First-principles data

At the rev-vdW-DF2 on r²SCAN+rVV10 geometries level, the reaction Si-C + H2 → Si-H + H-C of one molecule with one Si-C bond in amorphous silicon oxycarbide with 9% C and no H (modelled as Si42C10O64) (at one 1.89 Å bond picked as typical, with the attacked Si bonded to 3 O and 1 C, and the leaving C to 4 Si at angles of 107°, 114° and 117° to the bond) (remark: not checked against measurements; the glass is a bond-switching model) shows a pre-reactive complex energy relative to the separated reactants (free molecule and empty glass) of -0.15 eV.
According to PBEsol, the asymmetric Σ3 [1$\bar{1}$0] tilt boundary joining the (22$\bar{1}$) and (001) planes of two body-centred cubic niobium grains (remark: the same calculation in r2SCAN missed its lab check) has a grain boundary energy of 0.812 J m⁻².
According to PBE0-D3(BJ)//ωB97X-D3(BJ), the gas-phase dissociative ionization e⁻ + SiF2 → SiF + F⁺ + 2 e⁻ (remark: not checked against measurements) has a thermodynamic threshold (T = 0 K) of 23.82 eV.
According to PBEsol ΔSCF on r²SCAN+rVV10 geometries, an O atom (bonded to O, and to O of the surface) of intact adsorbed O3 on amorphous InGaZnO4 with 6.9 OH per nm² (coverage 0.86 per nm²) (remark: not checked against measurements; one small patch, and a learned potential made the glass; the surface is metastable, as it has a lower form; a bond of the surface opens; less sure, as electrons probably drifted into a level that the hole pulls down) has an O 1s CLS vs. O-bonded O in gas-phase O$_3$ of -2.66 eV.
At the PBEsol on HSE06 geometries level, Au replacing Si in low quartz (silicon dioxide) (charge 0, spin 1/2, about C1 symmetry, nucleus: Si with 4 O at 1.60 to 1.65 Å, 4.81 Å from the atom with the most spin) shows a Voronoi spin population of the atom of 0.001 electrons.
At the RPBE level, Zn on W's site next to a vacancy of W in W (Im-3m) (in the lowest form on its migration path) (remark: the same calculation in PBEsol missed its lab check) shows a relaxation volume of -6.6 Å3.
At the ωB97X-D3(BJ) level, gaseous Fe(CO)4(PH3)⁻ (doublet, in loosely held pieces, anion of: tetracarbonyl(phosphine)iron) shows a shortest d(Fe–C) of 1.774 angstrom and an interatomic distance d(Fe-P) of 4.407 angstrom.
At the r²SCAN + T-matrix and Boltzmann transport level, Cu replacing Al in α-aluminium oxide (neutral, 2 unpaired electrons, 1e20 defects/cm³, averaged over directions) (remark: this method missed its lab check; leaves out scattering by the defect's spin or reorientation) shows a κ$_L$ (300 K, boundary MFP 20 nm) of 12.1 W/mK, a κ$_L$ (300 K, boundary MFP 100 nm) of 19.7 W/mK and a κ$_L$ (300 K, boundary MFP 1000 nm) of 29.0 W/mK.
According to PBEsol, interstitial C at the Σ5 (310)[001] symmetric tilt grain boundary in θ-CuAl2 (one solute atom per 0.91 nm²) (remark: not checked against measurements) has a free-surface minus interface segregation energy per solute atom (Rice-Wang, negative = embrittling), with the most stable site on either fracture surface of -0.39 eV.
At the r²SCAN-D4//ωB97X-D3(BJ) level, the gas-phase reaction RuO4 + cyclo[NHSiH2NHSiH2] → RuO3(cyclo[NSiH2NHSiH2])(OH) (second reactant: a molecular model of a silazane ring of two Si; surface modeled: silicon nitride) (remark: not checked against measurements; a structure keeps a stray imaginary mode; a species has a lower, rearranged form) shows an enthalpy change from reactants to products at 298 K of 85.8 kJ mol⁻¹.
According to RPBE//rev-vdW-DF2, the reaction SiH3SiH2* → SiH3* + SiH2* on Si-terminated tetragonal MoSi2(112) has an activation energy (E$_a$) relative to the adsorbed reactant state of 0.70 eV.
At the r²SCAN with half a core hole level, an O atom (neighbours Ga at 1.89 Å (which has 5 O), In at 2.02 Å (6 O), In at 2.19 Å (5 O)) in amorphous indium gallium oxide with an atomic In:Ga ratio of 1:1 (defect-free, quenched sample 1, 1 eV broadening, energy scale calibrated to ZnO's measured peak) (remark: not checked against measurements; a learned potential made the glass) shows a σ$_{peak}$ (O K-edge absorption, 1st of 3 peaks) of 0.98 Mb, a peak absorption cross section at the oxygen K edge (2nd peak out of 3) of 0.73 Mb and an O K-edge NEXAFS cross section at the 3rd of 3 maxima of 0.82 Mb.